HISS predicts that interstitial Rh (Rh_i) in Si (net spin 2 μB at charge +1 and 1 μB at charge 0) (remark: from an extrapolated curve; such barriers missed their lab check, and real ones can be far lower) has a classical hole trapping barrier from configuration-coordinate potential energy curves, defect charge 0 before capture of 0.17 eV.

HSE06 on r2SCAN geometries predicts that a Ga atom (bonded to 5 O; 3.97 Å from the defect) at interstitial H (charge -1; as a hydroxyl; nearest metals Zn at 2.1 Å, In at 2.4 Å, Zn at 2.5 Å, Zn at 2.6 Å and Zn at 2.9 Å) in non-crystalline In–Ga–Zn oxide with [In]:[Ga]:[Zn] = 5:1:6 (remark: such values missed their lab check; a learned potential made the glass; the structure isn't a minimum in HSE06; it may ionize in a larger cell; metals trap two of the electrons, and in HSE06 such forms are almost never as stable as charge +1; includes a lasting rearrangement of the glass) has a ⁷¹Ga QCC (C_Q) of 10.5 MHz.

r2SCAN meta-GGA gives the (31-40) 180° domain wall in wurtzite CdS (an IDB* with a kink every 3½ cells, whose step moves those kinks, at -3% biaxial strain across the polar axis) (remark: not checked against measurements) an E_DW of 144.5 mJ/m², a domain-wall motion barrier per unit wall area of 61.7 mJ/m² and a polarization difference across the domain wall of 117.2 μC/cm².

rev-vdW-DF2//r2SCAN+rVV10 predicts that the reaction Zr* + F* + HCOOH(g) → Zr(HCOO)* + HF(g) at a top Zr atom (originally bonded to 6 F) on β-ZrF4 (-111) facet (1.80 nm² cell) (remark: not checked against measurements) has a reaction energy of ligand uptake of 0.20 eV.

harmonic transition-state theory on rev-vdW-DF2 predicts that the reaction SiH2N(CH3)2* → SiHN(CH3)2* + H* on Si-terminated PtSi(011) (axes b < a < c) (remark: this method missed its lab check on barriers) has a log10 k_f(200 °C) in s⁻¹ of 3.6, a log10 k_f(300 °C) in s⁻¹ of 5.3, a log10 k_f(400 °C) in s⁻¹ of 6.5 and a lg(k_rev/s⁻¹) at 300 °C, site-normalised, unit coverages of 2.4.

RPBE//rev-vdW-DF2 gives the reaction Al(N(CH3)2)(Cp)* → Al(N(CH3)2)* + (Cp)* on Al/Ni-terminated NiAl(110) (remark: no saddle was found on the path) a maximum energy along the proposed reaction path, relative to the adsorbed reactant of 0.93 eV.

DFT-LDA gives perovskite-phase SrTiO3 with Ba occupying 3 of the Sr sites in 4 formula units (lowest arrangement found, (110) film at -2% biaxial strain, space group Pmm2, pseudocubic axes a ≤ b, single domain at 0 K and fixed strain) (remark: the same calculation in r2SCAN+rVV10 missed its lab check; for one orientation of the dopants; seems to include a switch that may be irreversible; the cell is polar, so this may be a frozen ferroelectric's response; r2SCAN+rVV10 missed a lab check of how strain shifts anatase's soft mode; omits the quantum motion that keeps real SrTiO3 non-polar) a through-thickness polarization induced by a 1 MV/cm field (polarity with the stronger response) of 52.71 μC/cm² and an ESD (1 MV/cm, field normal to film, softer sense) of 2.81 J/cm³.

PBEsol + Landauer transport predicts that the hydrogen-containing 70° asymmetric GB with boundary planes (10 -6 -4 1) and (8 -6 -2 -9) in hcp ruthenium (lowest arrangement found, 7.94 solute atoms per nm²) (remark: the same calculation in r2SCAN missed its lab check on pure metals' clean boundaries; the solute changed the boundary's structure; a lower structure may exist) has a segregation-induced change in GB specific resistance of 0.079 fΩ m², an area-normalized resistance of 0.842 fΩ m², a mean electron reflectivity seen from the (10 -6 -4 1) grain of 54.2 %, a mean electron reflectivity seen from the (8 -6 -2 -9) grain of 59.7 % and a Landauer–Büttiker conductance per unit area of 0.6763 ×10¹⁵ S/m².

transition-state theory on rev-vdW-DF2//r2SCAN+rVV10 gives the reaction [C4H12NSi]* + Mo(C6H6)2 → [C4H12NSi]Mo(C6H6)* + C6H6 at a full inhibitor layer of bis(dimethylamino)dimethylsilane (bound by SiMe2(NMe2)2 + H* → SiC4H12N* + C2H7N; 2.1 per nm²) on amorphous SiO2 with 4.1 OH per nm² (1.45 nm² cell, gas at 10 Pa) (remark: not checked against measurements; a structure isn't fully relaxed; from a constrained structure, not a true saddle; one patch of a glass that a learned potential made; the slab has a lower form; with estimated vibrations) a log10 of the net turnover frequency in s⁻¹ at 150 °C, neglecting competing reactions of -20.0, a log10 of the net turnover frequency in s⁻¹ at 250 °C, neglecting competing reactions of -15.6 and a log10 of the net turnover frequency in s⁻¹ at 350 °C, neglecting competing reactions of -12.6.

PBEsol + non-self-consistent spin-orbit coupling on rescaled r2SCAN geometries gives a free-standing 1.78 nm thick (111) film of Ir (Fm-3m) (8 atomic layers, 300 K, current along [10-1]) (remark: not checked against measurements) a ballistic conductance per unit width for a Fermi level shift of -0.2 eV of 39.1 G₀/nm, a ballistic conductance per unit width for a Fermi level shift of -0.1 eV of 39.2 G₀/nm, a ballistic conductance per unit width for a Fermi level shift of +0.1 eV of 36.1 G₀/nm and a ballistic conductance per unit width for a Fermi level shift of +0.2 eV of 36.1 G₀/nm.

LAK on r2SCAN geometries gives an O atom (neighbours Zn at 1.92 Å (which has 4 O), In at 2.00 Å (4 O), In at 2.08 Å (5 O); 2.39 Å from the defect) at an O vacancy (charge +2; the missing O was bonded to 3 In; nearest metals In at 2.4 Å, In at 2.6 Å, In at 2.9 Å, Zn at 3.1 Å and In at 4.0 Å) in low-density a-InGaZnO4 (ρ = 4.75 g/cm³) (remark: such values missed their lab check; a learned potential made the glass) a nuclear quadrupole coupling constant C_Q of ¹⁷O of 5.73 MHz and an electric-field-gradient (EFG) asymmetry η of 0.48.

r2SCAN+rVV10//rev-vdW-DF2 predicts that CH3N(CH2)CH2C(CH2)O(ads) → CH2N(CH2)CH2C(CH2)O(ads) + H(ads) on the Cu(111) surface (remark: not checked against measurements) has a reaction energy relative to isolated adsorbed species, without coadsorbate interactions of 0.74 eV.